DFT results

gas-phase reaction Si2H6 + H2O → SiH3(OH) + SiH4 by ωB97M(2)//PBE0-D3(BJ) (remark: not checked against measurements; the barrier from the reactants' complex may be much higher) → ΔH‡ (298 K), one step, relative to separated reactants 168.2 kJ mol⁻¹
the gas-phase reaction SeH(SH) → Se + H2S by ωB97M-V//PBE0-D3(BJ) (remark: not checked against measurements; the saddle lies below the separated products; the products need a change of spin) → one-step activation enthalpy at 298 K 161.7 kJ mol⁻¹, single-step barrier height in Gibbs free energy at 298 K and 1 bar 163 kJ mol⁻¹, single-step barrier height in Gibbs free energy at 500 K and 1 bar 163 kJ mol⁻¹, single-step barrier height in Gibbs free energy at 700 K and 1 bar 165 kJ mol⁻¹
gas-phase reaction SiCl(CH3)3 + Si(OH)3(Si(OH)3) → Si(CH3)3(Si(OH)3) + SiCl(OH)3, second reactant: a molecular model of an oxygen vacancy, which is an Si-Si bond; surface modeled: silica by PW6B95-D3(BJ)//ωB97X-D3(BJ) (remark: not checked against measurements; another of the model's groups binds in the highest saddle, which may lie too low) → ΔH‡ (298 K, singlet path, vs. separated reactants) 187.5 kJ mol⁻¹
gas-phase reaction SiH3F → SiHF + H2 by ωB97M-V//PBE0-D3(BJ) (remark: this method missed its lab check on main-group barriers) → ΔH‡(298 K), single step 275.3 kJ mol⁻¹
the gas-phase reaction Si(CH3)3(OC(CH3)(CHC(CH3)(O))) → Si(CH2)(CH3)(OC(CH3)(CHC(CH3)(O))) + CH4 by PBE0-D3(BJ) (remark: the same calculation in ωB97M-V missed its lab check on main-group barriers) → ΔH‡(298 K), single step 295.0 kJ mol⁻¹, ΔS‡ at 298 K and 1 bar for one step -27 J/(mol K)
gas-phase reaction Sn(tBu)(NMe2)3 + NH3 → Sn(NH2)(NMe2)3 + isobutane by ωB97M(2)//PBE0-D3(BJ) (remark: not checked against measurements; the barrier from the reactants' complex may be much higher) → ΔH‡ (298 K), one step, relative to separated reactants 194.1 kJ mol⁻¹
the gas-phase reaction MoO2Br2 + Si(NH2)4 → MoO(NHSi(NH2)3)(OH)Br2, second reactant: a molecular model of an amino group; surface modeled: silicon nitride by ωB97M-V//ωB97X-D3(BJ) (ωB97X-V for some structures) (remark: not checked against measurements; another of the model's groups binds in the highest saddle, which may lie too low) → ΔH‡ (298 K, singlet path, vs. separated reactants) 55.5 kJ mol⁻¹
gas-phase reaction Nb(OEt)5 + SiH4 → NbH(OEt)4 + SiH3(OEt) by r2SCAN-D4//PBE0-D3(BJ) (remark: not checked against measurements; the saddle lies below the separated products; a lower saddle may have been missed) → ΔH‡ (298 K), one step, relative to separated reactants 24.6 kJ mol⁻¹
gas-phase reaction Ge(OEt)4 + NH3 → Ge(NH2)(OEt)3 + EtOH by ωB97M-V//PBE0-D3(BJ) (remark: not checked against measurements; the barrier from the reactants' complex may be much higher) → ΔH‡ (298 K), one step, relative to separated reactants 72.5 kJ mol⁻¹, one-step Gibbs free energy barrier at 298 K and 1 bar relative to the separated reactants 120 kJ mol⁻¹, one-step Gibbs free energy barrier at 500 K and 1 bar relative to the separated reactants 153 kJ mol⁻¹, one-step Gibbs free energy barrier at 700 K and 1 bar relative to the separated reactants 185 kJ mol⁻¹
abstraction NbF₅(g) + CH₃(g) → NbF₄(g) + CH₃F(g) by CCSD(T)//ωB97X-D3(BJ) (remark: the same calculation in ωB97M-V missed its lab check on activation energies; its basis overbinds saddles with such heavy atoms, so the barrier is probably too low) → enthalpy of activation at 298 K (doublet pathway, from separated reactants) 126.1 kJ mol⁻¹
gas-phase reaction TaF4(NEt2) → TaHF4 + EtN=CHMe by r2SCAN-D4//PBE0-D3(BJ) (remark: not checked against measurements; the saddle lies below the separated products) → one-step activation enthalpy at 298 K 163.6 kJ mol⁻¹
the gas-phase ligand exchange Ir(acac)(CO)2 + Al(C2H5)3 → Ir(C2H5)(CO)2 + Al(C2H5)2(acac), acac: acetylacetonate by r2SCAN-D4//ωB97X-D3(BJ) (remark: not checked against measurements) → ΔH‡ (298 K, singlet path, vs. separated reactants) -14.1 kJ mol⁻¹
protonolysis reaction SiCl(CH₃)₃(g) + HCl(g) → SiCl₂(CH₃)₂(g) + CH₄(g) by PBE0-D3(BJ)//ωB97X-D3(BJ) (remark: the same calculation in ωB97M-V missed its lab check on activation energies) → ΔH‡ (298 K, singlet path, vs. separated reactants) 136.6 kJ mol⁻¹
the gas-phase addition WOCl4 + SiH2Cl2 → W(SiH2ClO)Cl5 by CCSD(T)//ωB97X-D3(BJ) (remark: not checked against measurements; its basis overbinds saddles with such heavy atoms, so the barrier is probably too low) → ΔH‡ (298 K, singlet path, vs. separated reactants) 94.8 kJ mol⁻¹
gas-phase reaction Hf(N(CH3)2)3Cp + SiH3OH → Hf(N(CH3)2)3(OSiH3) + CpH, second reactant: a molecular model of a lone silanol, in its smallest model; surface modeled: silica by PBE0-D3(BJ)//ωB97X-D3(BJ) (remark: not checked against measurements) → ΔH‡ (298 K, singlet path, vs. separated reactants) 36.9 kJ mol⁻¹
gas-phase reaction RuO4 + Si(CH3)(OSiH3)3 → RuO3(OSi(OSiH3)3)(CH3), second reactant: a molecular model of a methyl; surface modeled: a low-k organosilicate by PBE0-D3(BJ)//ωB97X-D3(BJ) (remark: not checked against measurements; spin-contaminated) → ΔH‡ (298 K, singlet path, vs. separated reactants) 226.4 kJ mol⁻¹